| compound | symmetry | method | result | experiment |
|---|---|---|---|---|
| MnO (manganese(II) oxide) | P6₃/mmc | r2SCAN+U | shear modulus 48 GPa; Young's modulus 132 GPa | MnO (Fm-3m): Young's modulus 176 GPa (polycrystal, 298 K); MnO (manganosite, Fm-3m): shear modulus 68.7 GPa (298 K) |
| PaIr₃B₂ | P6/mmm | GGA-PBEsol | shear modulus 162 GPa; Young's modulus 411 GPa | - |
| VSb₂O₆ | P-31m | r2SCAN+U | shear modulus 77 GPa; Young's modulus 195 GPa | - |
| NiRh₃Al₄ | I4/mmm | r2SCAN meta-GGA | shear modulus 85 GPa; Young's modulus 224 GPa | - |
| NiPd5 | P-6m2 | r2SCAN meta-GGA | shear modulus 57 GPa; Young's modulus 153 GPa | - |
| Cu2B2O5 | P-1 | r2SCAN+U | shear modulus 45 GPa; Young's modulus 117 GPa | - |
| Sr₂LuMn₂FeO₉ | Pnma | r2SCAN+U | shear modulus 97 GPa; Young's modulus 246 GPa | - |
| HfZr₅W₂Re₁₀ | R3m | r2SCAN meta-GGA | shear modulus 62 GPa; Young's modulus 173 GPa | - |
| NaVF₃ | Pnma | r2SCAN+U | shear modulus 31 GPa; Young's modulus 82 GPa | - |
| FeMoF₆ | P4₁22 | r2SCAN+U | shear modulus 28 GPa; Young's modulus 71 GPa | - |
| BaGeTeO6 | P312 | r2SCAN meta-GGA | shear modulus 49 GPa; Young's modulus 128 GPa | - |
| V₄PdGa₃ | P-4m2 | GGA-PBEsol | shear modulus 61 GPa; Young's modulus 162 GPa | - |
| LuPtIn | P-62m | r2SCAN meta-GGA | shear modulus 36 GPa; Young's modulus 98 GPa | - |
| ZrTa₃B₆ | Amm2 | r2SCAN meta-GGA | shear modulus 227 GPa; Young's modulus 539 GPa | - |
| NiZnP2 | P-3m1 | r2SCAN meta-GGA | shear modulus 40 GPa | - |
| MgS2O6F2 | P-3 | r2SCAN+rVV10 | shear modulus 19 GPa; Young's modulus 44 GPa | - |
| Bi | P-3m1 | r2SCAN+rVV10 | shear modulus 9 GPa; Young's modulus 24 GPa | Bi (R-3m): shear modulus 12 GPa, Young's modulus 31.7 GPa (298 K) |
| Te₂S₄ | C2/m | r2SCAN+rVV10 | shear modulus 9 GPa; Young's modulus 23 GPa | - |
| Ti4ON3 | Pm-3m | r2SCAN meta-GGA | shear modulus 177 GPa; Young's modulus 440 GPa | - |
| WMo₂N₆ | P-62m | r2SCAN meta-GGA | shear modulus 225 GPa; Young's modulus 559 GPa | - |
| Li2SnF6 | P42/mnm | r2SCAN+U+rVV10 | shear modulus 31 GPa; Young's modulus 79 GPa | - |
| V₄Mn₄C | P4/mmm | r2SCAN meta-GGA | shear modulus 103 GPa; Young's modulus 240 GPa | - |
| needle-like strontium hafnium selenide | Pnma | r2SCAN+rVV10 | shear modulus 31 GPa; Young's modulus 79 GPa | - |
| Sc₆Ni₁₂Cu₆Ga₁₄Ge | Pmm2 | r2SCAN meta-GGA | shear modulus 69 GPa; Young's modulus 177 GPa | - |